With transition-state theory on r2SCAN+rVV10, we obtain for the reaction SiCl2(g) + Cl* → SiCl3* (insertion in a surface bond) at a surface Si atom on Cl-covered Si(111) (1.15 nm² cell) (remark: not checked against measurements) a log10 of the rate of crossing the barrier in s⁻¹ (from the gas at 1 Torr, per free site, 400 °C) of -4.5, a log10 of the rate of crossing the barrier in s⁻¹ (from the gas at 1 Torr, per free site, 600 °C) of -3.3, a log10 of the rate of crossing the barrier in s⁻¹ (from the gas at 1 Torr, per free site, 800 °C) of -2.4, a log10 of the rate of crossing the barrier in s⁻¹ (from the gas at 1 Torr, per free site, 1000 °C) of -1.8, a log10 of the rate constant of crossing the barrier in s⁻¹ (from the adsorbed state, 400 °C) of 4.2 and a log10 of the rate constant of crossing the barrier in s⁻¹ (from the adsorbed state, 600 °C) of 5.7.
With transition-state theory on r2SCAN+rVV10, we obtain for the etch step NF3(g) → F (on 1 Al) + NF2 (on 1 O) (NF3 breaking its N-F bond) on bare α-Al2O3(0001) (1.37 nm² cell) (remark: not checked against measurements; a lower path may exist) a log10 of the rate of crossing the barrier in s⁻¹ (from the gas at 1 Torr, per free site, 250 °C) of 4.1, a log10 of the rate of crossing the barrier in s⁻¹ (from the gas at 1 Torr, per free site, 600 °C) of 3.5, a log10 of the rate constant of crossing the barrier in s⁻¹ (from the adsorbed state, 25 °C) of 7.6, a log10 of the rate constant of crossing the barrier in s⁻¹ (from the adsorbed state, 250 °C) of 10.0 and a log10 of the rate constant of crossing the barrier in s⁻¹ (from the adsorbed state, 600 °C) of 11.4.
With transition-state theory on r2SCAN+rVV10, we obtain for the etch step (*O)2SiF2 + H2(g) → (*O)SiHF2 + *OH (H2 breaking the Si-O back bond; once the site has reacted with 1 HF) on noncrystalline SiO<sub>2</sub> surface with 4.1 OH per 100 Å² (central Si with r(Si–F) = 1.57, 1.58 Å and r(Si–O) = 1.60, 1.61 Å before reaction, scissile bond 1.61 Å, A<sub>cell</sub> = 1.45 nm²) (remark: this method missed its lab check on barriers; one patch of a glass that a learned potential made; one site of one small amorphous model; the surface is metastable, as it has a lower form) a log10 of the rate of crossing the barrier in s⁻¹ (from the gas at 1 Torr, per free site, 25 °C) of -35.7, a log10 of the rate of crossing the barrier in s⁻¹ (from the gas at 1 Torr, per free site, 250 °C) of -18.7 and a log10 of the rate of crossing the barrier in s⁻¹ (from the gas at 1 Torr, per free site, 600 °C) of -9.6.
Calculations on the reaction AsCl3(g) → AsCl2* + Cl* (dissociative adsorption) at two bonded surface atoms (bare Ge and bare Ge) on Ge(110) surface with its remaining dangling bonds terminated by H (in-plane supercell area 1.36 nm²) with transition-state theory on r2SCAN+rVV10 (remark: this method missed its lab check on barriers) yield a log10 of the rate of crossing the barrier in s⁻¹ (from the gas at 1 Torr, per free site, 400 °C) of 4.1, a log10 of the rate of crossing the barrier in s⁻¹ (from the gas at 1 Torr, per free site, 500 °C) of 3.8, a log10 of the rate constant of crossing the barrier in s⁻¹ (from the adsorbed state, 300 °C) of 11.6, a log10 of the rate constant of crossing the barrier in s⁻¹ (from the adsorbed state, 400 °C) of 11.7 and a log10 of the rate constant of crossing the barrier in s⁻¹ (from the adsorbed state, 500 °C) of 11.8.
Calculations on the reaction C2H2(g) → C2H2* (addition to dangling bonds; one C atom bonds to each site) at two neighbouring top atoms (bare C and bare C) on otherwise H-terminated 4H-SiC(000-1) (in-plane supercell area 0.98 nm²) with transition-state theory on rev-vdW-DF2//r2SCAN+rVV10 (remark: r2SCAN+rVV10 missed its lab check on barriers; a spin crossing wasn't calculated; its electronic state is in doubt) yield a log10 of the rate of crossing the barrier in s⁻¹ (from the gas at 1 Torr, per free site, 1100 °C) of 4.1, a log10 of the rate of crossing the barrier in s⁻¹ (from the gas at 1 Torr, per free site, 1350 °C) of 4.1 and a log10 of the rate of crossing the barrier in s⁻¹ (from the gas at 1 Torr, per free site, 1600 °C) of 4.2.
Calculations on the etch step (*N)2(*NH)SiF + H2O(g) → (*N)2SiF(OH)···*NH2 (H2O adding across the Si-N back bond (to *NH); biaxially strained by +2%) on β-Si3N4(0001) with 6.0 NH2 and 6.0 NH per nm² (1.56 nm² cell) with transition-state theory on r2SCAN+rVV10 (remark: this method missed its lab check on barriers) yield a log10 of the rate of crossing the barrier in s⁻¹ (from the gas at 1 Torr, per free site, 25 °C) of -16.5, a log10 of the rate of crossing the barrier in s⁻¹ (from the gas at 1 Torr, per free site, 250 °C) of -8.8, a log10 of the rate of crossing the barrier in s⁻¹ (from the gas at 1 Torr, per free site, 600 °C) of -4.6, a log10 of the rate constant of crossing the barrier in s⁻¹ (from the adsorbed state, 25 °C) of -13.7, a log10 of the rate constant of crossing the barrier in s⁻¹ (from the adsorbed state, 250 °C) of -3.2 and a log10 of the rate constant of crossing the barrier in s⁻¹ (from the adsorbed state, 600 °C) of 2.3.
Calculations on the etch step *Mg + *OH + HCl(g) → *Mg-Cl + H2O(g) (HCl turning OH into H2O) on hydroxylated MgO(111), with 13.1 bridging OH per nm² (A<sub>cell</sub> = 0.91 nm²) with transition-state theory on RPBE//r2SCAN+rVV10 (remark: not checked against measurements; a barrierless path may exist; a higher saddle may lie on the way; the saddle covers only a later part of the step; the saddle may be that of another motion) yield a log10 of the rate of crossing the barrier in s⁻¹ (from the gas at 1 Torr, per free site, 600 °C) of 4.6, a log10 of the rate constant of crossing the barrier in s⁻¹ (from the start of the path, 25 °C) of 7.0, a log10 of the rate constant of crossing the barrier in s⁻¹ (from the start of the path, 250 °C) of 9.7 and a log10 of the rate constant of crossing the barrier in s⁻¹ (from the start of the path, 600 °C) of 11.3.
Calculations on the etch step (*Si)2(*SiH)Ge(OH) + H2O(g) → (*Si)(*SiH)Ge(OH)2 + *SiH (H2O breaking the Ge-Si back bond) on Si<sub>0.5</sub>Ge<sub>0.5</sub>(100)-(2×1):H (one H per dimer atom) (site: Ge, initial bonds: O 1.81 Å, Si 2.40 Å, Si 2.42 Å, Si 2.46 Å, bond broken: 2.42 Å, cell area: 1.22 nm²) with transition-state theory on rev-vdW-DF2//r2SCAN+rVV10 (remark: r2SCAN+rVV10 missed its lab check on barriers; one random arrangement of the alloy) yield a log10 of the rate of crossing the barrier in s⁻¹ (from the gas at 1 Torr, per free site, 25 °C) of -18.3, a log10 of the rate of crossing the barrier in s⁻¹ (from the gas at 1 Torr, per free site, 250 °C) of -9.7, a log10 of the rate of crossing the barrier in s⁻¹ (from the gas at 1 Torr, per free site, 600 °C) of -5.0, a log10 of the rate constant of crossing the barrier in s⁻¹ (from the adsorbed state, 25 °C) of -15.4, a log10 of the rate constant of crossing the barrier in s⁻¹ (from the adsorbed state, 250 °C) of -4.0 and a log10 of the rate constant of crossing the barrier in s⁻¹ (from the adsorbed state, 600 °C) of 2.0.
With transition-state theory on r2SCAN+rVV10, we obtain for the reaction Sb(CH3)3(g) → Sb(CH3)2* + CH3* (dissociative adsorption; Sb(CH3)2 goes to the In atom and CH3 to the P atom) at the two atoms of one dimer (bare In and bare P) on bare InP(001)(2×4) mixed-dimer surface (in-plane supercell area 2.77 nm²) (remark: this method missed its lab check on barriers) a log10 of the rate of crossing the barrier in s⁻¹ (from the gas at 1 Torr, per free site, 400 °C) of -11.3, a log10 of the rate of crossing the barrier in s⁻¹ (from the gas at 1 Torr, per free site, 550 °C) of -8.8, a log10 of the rate of crossing the barrier in s⁻¹ (from the gas at 1 Torr, per free site, 700 °C) of -7.1, a log10 of the rate constant of crossing the barrier in s⁻¹ (from the adsorbed state, 400 °C) of -5.4, a log10 of the rate constant of crossing the barrier in s⁻¹ (from the adsorbed state, 550 °C) of -2.0 and a log10 of the rate constant of crossing the barrier in s⁻¹ (from the adsorbed state, 700 °C) of 0.3.
Calculations on the reaction Ga(CH3)3(g) + H* → Ga(CH3)2* + CH4(g) (exchange with a surface group; the molecule's C atom bonds to the surface group's H atom, and the rest of the molecule stays on the surface) at a surface P atom on GaP(001)-2×2:H (dimers with one H each, 1.18 nm² simulation cell) with transition-state theory on RPBE//r2SCAN+rVV10 (remark: not checked against measurements) yield a log10 of the rate of crossing the barrier in s⁻¹ (from the gas at 1 Torr, per free site, 400 °C) of -8.6, a log10 of the rate of crossing the barrier in s⁻¹ (from the gas at 1 Torr, per free site, 550 °C) of -7.0 and a log10 of the rate of crossing the barrier in s⁻¹ (from the gas at 1 Torr, per free site, 700 °C) of -5.8.
Calculations on the reaction SiH4(g) → SiH3* + H* (dissociative adsorption) at the two atoms of one dimer (bare Si and bare Si) on clean Si(001)-2×1, with one As atom in the nearest like top site that isn't bonded to the site (2.36 nm² cell) with transition-state theory on r2SCAN+rVV10 (remark: this method missed its lab check on barriers) yield a log10 of the rate of crossing the barrier in s⁻¹ (from the gas at 1 Torr, per free site, 400 °C) of 3.4, a log10 of the rate of crossing the barrier in s⁻¹ (from the gas at 1 Torr, per free site, 600 °C) of 3.3, a log10 of the rate of crossing the barrier in s⁻¹ (from the gas at 1 Torr, per free site, 800 °C) of 3.3, a log10 of the rate of crossing the barrier in s⁻¹ (from the gas at 1 Torr, per free site, 1000 °C) of 3.3, a log10 of the rate constant of crossing the barrier in s⁻¹ (from the adsorbed state, 400 °C) of 9.9 and a log10 of the rate constant of crossing the barrier in s⁻¹ (from the adsorbed state, 600 °C) of 10.4.
Calculations on the reaction AsH3(g) → AsH2* + H* (dissociative adsorption; AsH2 goes to the Ga atom and H to the Ge atom) at the two atoms of one dimer (bare Ge and bare Ga) on clean Ge(001) 2×1 (in-plane supercell area 2.56 nm²) with transition-state theory on r2SCAN+rVV10 (remark: this method missed its lab check on barriers; a higher saddle may lie on the way) yield a log10 of the rate of crossing the barrier in s⁻¹ (from the gas at 1 Torr, per free site, 300 °C) of 2.5, a log10 of the rate of crossing the barrier in s⁻¹ (from the gas at 1 Torr, per free site, 400 °C) of 2.6 and a log10 of the rate of crossing the barrier in s⁻¹ (from the gas at 1 Torr, per free site, 500 °C) of 2.6.
With transition-state theory on rev-vdW-DF2//r2SCAN+rVV10, we obtain for the etch step HF(g) → F (on 1 Pt) + H (on 1 Pt) (HF breaking its H-F bond) on (111)-oriented platinum with a clean surface (1.07 nm² slab cell) (remark: not checked against measurements; its electronic state is in doubt) a log10 of the rate of crossing the barrier in s⁻¹ (from the gas at 1 Torr, per free site, 25 °C) of -6.1, a log10 of the rate of crossing the barrier in s⁻¹ (from the gas at 1 Torr, per free site, 250 °C) of -2.2, a log10 of the rate of crossing the barrier in s⁻¹ (from the gas at 1 Torr, per free site, 600 °C) of -0.1 and a log10 of the rate constant of crossing the barrier in s⁻¹ (from the adsorbed state, 25 °C) of 0.0.
With transition-state theory on RPBE//r2SCAN+rVV10, we obtain for the reaction Al(CH3)3(g) + H* → Al(CH3)2* + CH4(g) (exchange with a surface group; the molecule's C atom bonds to the surface group's H atom, and the rest of the molecule stays on the surface) at a surface N adatom on H-covered GaN(0001) with a 2×2 N-adatom reconstruction (in-plane supercell area 1.05 nm²) (remark: not checked against measurements; a lower path may exist) a log10 of the rate of crossing the barrier in s⁻¹ (from the gas at 1 Torr, per free site, 700 °C) of -4.0, a log10 of the rate of crossing the barrier in s⁻¹ (from the gas at 1 Torr, per free site, 900 °C) of -3.2 and a log10 of the rate of crossing the barrier in s⁻¹ (from the gas at 1 Torr, per free site, 1100 °C) of -2.6.
Calculations on the ligand transfer F* + HCl → Cl* + HF, which hands Cl to a top In atom (originally bonded to 3 O and 3 F) on bixbyite-structure In<sub>2</sub>O<sub>3</sub>(111) fluorinated to 3.4 F per nm² (1.78 nm² slab cell) with transition-state theory on r2SCAN+rVV10 (remark: this method missed its lab check on barriers; a barrierless path may exist) yield a log10 of the rate of crossing the barrier in s⁻¹ (from the gas at 1 Torr, per free site, 150 °C) of 1.0, a log10 of the rate of crossing the barrier in s⁻¹ (from the gas at 1 Torr, per free site, 250 °C) of 1.2, a log10 of the rate of crossing the barrier in s⁻¹ (from the gas at 1 Torr, per free site, 350 °C) of 1.4, a log10 of the rate constant of crossing the barrier in s⁻¹ (from the adsorbed state, 150 °C) of 7.9, a log10 of the rate constant of crossing the barrier in s⁻¹ (from the adsorbed state, 250 °C) of 8.5 and a log10 of the rate constant of crossing the barrier in s⁻¹ (from the adsorbed state, 350 °C) of 9.0.
With transition-state theory on RPBE//r2SCAN+rVV10, we obtain for the etch step *Al + *OH + HF(g) → *Al-F + H2O(g) (HF turning OH into H2O) on AlN(10-10) with each topmost Al capped by one OH and each topmost N by one H (A<sub>cell</sub> = 0.93 nm²) (remark: not checked against measurements; the surface is metastable, as it has a lower form) a log10 of the rate of crossing the barrier in s⁻¹ (from the gas at 1 Torr, per free site, 600 °C) of 1.2, a log10 of the rate constant of crossing the barrier in s⁻¹ (from the adsorbed state, 25 °C) of 4.3, a log10 of the rate constant of crossing the barrier in s⁻¹ (from the adsorbed state, 250 °C) of 7.7 and a log10 of the rate constant of crossing the barrier in s⁻¹ (from the adsorbed state, 600 °C) of 9.5.